First-principles data

According to r²SCAN, RuCaO4 in P-1, No. 2 has an electrons per atom (filled shells, Ru 4d) of 5.4, a band centre from the valence band top (filled shells, Ru 4d) of -5.50 eV, an electrons per atom (filled shells, O 2p) of 4.8 and a band centre from the valence band top (filled shells, O 2p) of -3.67 eV.
According to r²SCAN, Y2Pd3PtIn2 in P3m1 has an electrons per atom (filled shells, In 5s) of 1.2, a band centre from the Fermi level (filled shells, In 5s) of -6.07 eV, an electrons per atom (filled shells, In 5p) of 2.1 and a band centre from the Fermi level (filled shells, In 5p) of -2.94 eV.
According to r²SCAN, CuRh5Sc4 in P4/mmm, No. 123 has an electrons per atom (filled shells, Sc 3d) of 1.8, a band centre from the Fermi level (filled shells, Sc 3d) of -2.45 eV, an electrons per atom (filled shells, Rh 4d) of 8.4, a band centre from the Fermi level (filled shells, Rh 4d) of -2.54 eV, an electrons per atom (filled shells, Cu 3d) of 9.7 and a band centre from the Fermi level (filled shells, Cu 3d) of -2.21 eV.
According to r²SCAN, BiSn2In4 in R-3m, No. 166 has an electrons per atom (filled shells, Sn 5p) of 2.2, a band centre from the Fermi level (filled shells, Sn 5p) of -3.18 eV, an electrons per atom (filled shells, Bi 6s) of 1.9, a band centre from the Fermi level (filled shells, Bi 6s) of -10.79 eV, an electrons per atom (filled shells, Bi 6p) of 3.0 and a band centre from the Fermi level (filled shells, Bi 6p) of -2.91 eV.
At the r²SCAN level, Co6ZrGe6 in Immm, No. 71 shows an electrons per atom (filled shells, Zr 4d) of 3.3, a band centre from the Fermi level (filled shells, Zr 4d) of -3.14 eV, an electrons per atom (filled shells, Co 3d) of 8.0, a band centre from the Fermi level (filled shells, Co 3d) of -1.84 eV, an electrons per atom (filled shells, Ge 4s) of 1.4 and a band centre from the Fermi level (filled shells, Ge 4s) of -9.37 eV.
At the r2SCAN+U level, V2O3F3 in P1, No. 1 shows an electrons per atom (filled shells, V 3d) of 2.8, a band centre from the valence band top (filled shells, V 3d) of -4.18 eV, an electrons per atom (filled shells, O 2p) of 4.6, a band centre from the valence band top (filled shells, O 2p) of -3.58 eV, an electrons per atom (filled shells, F 2p) of 5.6 and a band centre from the valence band top (filled shells, F 2p) of -4.68 eV.
At the r²SCAN level, Ca2Pt4GaSi3 in P-4m2 shows an electrons per atom (filled shells, Pt 5d) of 9.1, a band centre from the Fermi level (filled shells, Pt 5d) of -4.22 eV, an electrons per atom (filled shells, Ga 4s) of 1.3, a band centre from the Fermi level (filled shells, Ga 4s) of -7.02 eV, an electrons per atom (filled shells, Ga 4p) of 2.4 and a band centre from the Fermi level (filled shells, Ga 4p) of -3.86 eV.
According to r2SCAN+rVV10, UBi3Rb3S8 in R-3m, No. 166 has an electrons per atom (filled shells, U 5f) of 2.9, a band centre from the valence band top (filled shells, U 5f) of -0.71 eV, an electrons per atom (filled shells, S 3p) of 4.8 and a band centre from the valence band top (filled shells, S 3p) of -2.75 eV.
According to r2SCAN+rVV10, C6H15BrN2O4 in P2_1, No. 4 has an electrons per atom (filled shells, C 2p) of 2.6, a band centre from the valence band top (filled shells, C 2p) of -4.64 eV, an electrons per atom (filled shells, H 1s) of 0.6, a band centre from the valence band top (filled shells, H 1s) of -5.56 eV, an electrons per atom (filled shells, O 2p) of 4.7 and a band centre from the valence band top (filled shells, O 2p) of -2.85 eV.
At the r²SCAN level, AlMg2Ca5 in Pbam, No. 55 shows an electrons per atom (filled shells, Al 3p) of 3.6 and a band centre from the Fermi level (filled shells, Al 3p) of -1.17 eV.
At the r2SCAN+rVV10 level, AmLiCs2At6 in Fm-3m, No. 225 shows an electrons per atom (filled shells, At 6p) of 5.4 and a band centre from the valence band top (filled shells, At 6p) of -1.57 eV.
According to r2SCAN+rVV10, PdThTe2 in P3m1 has an electrons per atom (filled shells, Pd 4d) of 9.2, a band centre from the valence band top (filled shells, Pd 4d) of -3.17 eV, an electrons per atom (filled shells, Th 6d) of 2.5, an electrons per atom (filled shells, Th 5f) of 0.6, a band centre from the valence band top (filled shells, Th 5f) of -2.18 eV and an electrons per atom (filled shells, Te 5s) of 1.7.
According to r2SCAN+rVV10, BiMnCs in P4/nmm, No. 129 has an electrons per atom (filled shells, Bi 6p) of 4.5 and a band centre from the valence band top (filled shells, Bi 6p) of -1.74 eV.
According to r2SCAN+rVV10, SnBa3S5 in I4/mcm, No. 140 has an electrons per atom (filled shells, Ba 5p) of 6.0, a band centre from the valence band top (filled shells, Ba 5p) of -12.58 eV, an electrons per atom (filled shells, Sn 5s) of 1.1, a band centre from the valence band top (filled shells, Sn 5s) of -9.34 eV, an electrons per atom (filled shells, Sn 5p) of 2.1 and an electrons per atom (filled shells, S 3p) of 5.1.
At the r2SCAN+U level, AgMnPO4 in P-1 shows an electrons per atom (filled shells, Ag 4d) of 9.9, a band centre from the valence band top (filled shells, Ag 4d) of -1.98 eV, an electrons per atom (filled shells, Mn 3d) of 5.2, a band centre from the valence band top (filled shells, Mn 3d) of -2.37 eV, an electrons per atom (filled shells, P 3p) of 1.1 and a band centre from the valence band top (filled shells, P 3p) of -6.39 eV.
According to r2SCAN+U, SrCoC2O6 in P-1, No. 2 has an electrons per atom (filled shells, Co 3d) of 7.2, a band centre from the valence band top (filled shells, Co 3d) of -2.38 eV, an electrons per atom (filled shells, C 2p) of 1.4, a band centre from the valence band top (filled shells, C 2p) of -6.64 eV, an electrons per atom (filled shells, O 2p) of 4.9 and a band centre from the valence band top (filled shells, O 2p) of -3.77 eV.
At the r2SCAN+rVV10 level, La2SbTe in P4/mmm, No. 123 shows an electrons per atom (filled shells, La 5d) of 2.1, an electrons per atom (filled shells, La 4f) of 0.2, a band centre from the Fermi level (filled shells, La 4f) of -1.99 eV, an electrons per atom (filled shells, Sb 5s) of 1.5, a band centre from the Fermi level (filled shells, Sb 5s) of -9.23 eV and an electrons per atom (filled shells, Sb 5p) of 3.7.
According to r²SCAN, Y3MgAu3In2 in Amm2 has an electrons per atom (filled shells, Y 4d) of 2.1, a band centre from the Fermi level (filled shells, Y 4d) of -2.28 eV, an electrons per atom (filled shells, Au 5d) of 9.6, a band centre from the Fermi level (filled shells, Au 5d) of -5.13 eV, an electrons per atom (filled shells, In 5s) of 1.2 and a band centre from the Fermi level (filled shells, In 5s) of -5.87 eV.
At the r²SCAN level, Ta3CoB7 in Cmcm shows an electrons per atom (filled shells, Ta 5d) of 3.9, a band centre from the Fermi level (filled shells, Ta 5d) of -4.75 eV, an electrons per atom (filled shells, Co 3d) of 7.8, a band centre from the Fermi level (filled shells, Co 3d) of -3.01 eV, an electrons per atom (filled shells, B 2p) of 2.6 and a band centre from the Fermi level (filled shells, B 2p) of -6.54 eV.
At the r²SCAN level, In4AuIr2 in R-3m, No. 166 shows an electrons per atom (filled shells, In 5p) of 1.8 and a band centre from the Fermi level (filled shells, In 5p) of -3.60 eV.
At the r²SCAN level, Au4Ag in I4/m, No. 87 shows an electrons per atom (filled shells, Ag 4d) of 9.9, a band centre from the Fermi level (filled shells, Ag 4d) of -4.58 eV, an electrons per atom (filled shells, Au 5d) of 9.8 and a band centre from the Fermi level (filled shells, Au 5d) of -4.27 eV.
At the r²SCAN level, CuIrLaSi2 in I-4m2, No. 119 shows an electrons per atom (filled shells, La 5d) of 2.3, a band centre from the Fermi level (filled shells, La 5d) of -2.87 eV, an electrons per atom (filled shells, La 4f) of 0.2, a band centre from the Fermi level (filled shells, La 4f) of -2.22 eV, an electrons per atom (filled shells, Ir 5d) of 8.1 and a band centre from the Fermi level (filled shells, Ir 5d) of -3.24 eV.
At the r2SCAN+rVV10 level, TlIn5Se7 in P21/m shows an electrons per atom (filled shells, Se 4p) of 4.5 and a band centre from the valence band top (filled shells, Se 4p) of -2.64 eV.
According to r²SCAN, Ba2Au4Ga3Bi in P-4m2 has an electrons per atom (filled shells, Ga 4p) of 2.4, a band centre from the Fermi level (filled shells, Ga 4p) of -2.98 eV, an electrons per atom (filled shells, Bi 6s) of 1.8, a band centre from the Fermi level (filled shells, Bi 6s) of -11.03 eV, an electrons per atom (filled shells, Bi 6p) of 3.7 and a band centre from the Fermi level (filled shells, Bi 6p) of -2.96 eV.
According to r2SCAN+rVV10, C14H20N2O2 in P2_1/c, No. 14 has an electrons per atom (filled shells, N 2p) of 3.3 and a band centre from the valence band top (filled shells, N 2p) of -4.83 eV.
At the r²SCAN level, Nb4Ti4Ba3O21 in C2/c, No. 15 shows an electrons per atom (filled shells, O 2p) of 4.9 and a band centre from the valence band top (filled shells, O 2p) of -2.20 eV.
According to r²SCAN, YScNiZn in F-43m has an electrons per atom (filled shells, Y 4d) of 2.6, a band centre from the Fermi level (filled shells, Y 4d) of -2.01 eV, an electrons per atom (filled shells, Sc 3d) of 1.9, a band centre from the Fermi level (filled shells, Sc 3d) of -1.69 eV, an electrons per atom (filled shells, Ni 3d) of 8.9 and a band centre from the Fermi level (filled shells, Ni 3d) of -1.82 eV.
According to r2SCAN+rVV10, Ca4BiAs2 in I-42d has an electrons per atom (filled shells, Bi 6s) of 1.8, a band centre from the Fermi level (filled shells, Bi 6s) of -10.00 eV, an electrons per atom (filled shells, Bi 6p) of 4.7, a band centre from the Fermi level (filled shells, Bi 6p) of -1.26 eV, an electrons per atom (filled shells, As 4s) of 1.8 and a band centre from the Fermi level (filled shells, As 4s) of -9.47 eV.
According to r²SCAN, Sc6Ni2As in Immm has an electrons per atom (filled shells, As 4p) of 4.1 and a band centre from the Fermi level (filled shells, As 4p) of -3.82 eV.
At the r²SCAN level, FePTe in P2_1/c, No. 14 shows an electrons per atom (filled shells, Fe 3d) of 7.1, a band centre from the valence band top (filled shells, Fe 3d) of -1.44 eV, an electrons per atom (filled shells, P 3p) of 3.5, a band centre from the valence band top (filled shells, P 3p) of -3.57 eV, an electrons per atom (filled shells, Te 5s) of 1.8 and a band centre from the valence band top (filled shells, Te 5s) of -11.63 eV.
According to r²SCAN, OsReV6 in P4/mmm, No. 123 has an electrons per atom (filled shells, V 3d) of 4.0, a band centre from the Fermi level (filled shells, V 3d) of -1.66 eV, an electrons per atom (filled shells, Re 5d) of 6.0, a band centre from the Fermi level (filled shells, Re 5d) of -2.77 eV, an electrons per atom (filled shells, Os 5d) of 6.9 and a band centre from the Fermi level (filled shells, Os 5d) of -3.31 eV.
According to r²SCAN, ZnInF3 in Pm-3m has an electrons per atom (filled shells, Zn 3d) of 10, a band centre from the valence band top (filled shells, Zn 3d) of -5.29 eV, an electrons per atom (filled shells, In 5s) of 1.9, a band centre from the valence band top (filled shells, In 5s) of -1.40 eV, an electrons per atom (filled shells, In 5p) of 0.5 and a band centre from the valence band top (filled shells, In 5p) of -4.65 eV.